Pb4MgSe3S2 (space group P1) | HSE06 (remark: doubtful: it includes the strain energy of another functional's geometry) | ΔH_mix relative to Pb4MgS5 (I4) and Pb4MgSe5 (I4) 1.023 meV/atom
Mg3Sc3Pd2Au(10-10) surface (space group P-62m), slab thickness = 12.4 Å | PBEsol | WF 3.55 eV
FePt4Ni3 (space group P4mm), neutral Ni vacancy (next to 2 Fe, 6 Ni and 4 Pt), 32-atom cell | PBEsol | N(E) within ~0.4 eV of EF 1.230 states/eV per atom | spin polarization around the Fermi energy -31.91 % | total magnetic moment per cell 24.3 μ_B | largest single-site spin moment (m_max) 3.128 μ_B
BiSb2GaTe6 (space group P1) | HSE12s | calculated band gap Eg 0.56 eV
Sc2Ni3Cu3 (space group R32) | PET-OMat-S (machine-learned potential) | mean atomic volume 13.7 Å3/atom
Pb5ZnS5Te (space group P1) | r²SCAN+rVV10 | calculated largest eigenvalue gap in the neighborhood of the Fermi level 1.109 eV | calculated HOMO-LUMO gap 1.109 eV
Nb8In (space group I4/mmm), (110) surface, 20.8 Å film | optB88-vdW | WF 4.82 eV
Cu3BiS4 (space group P-43m) | optPBE-vdW | mean atomic volume 21.2 Å3/atom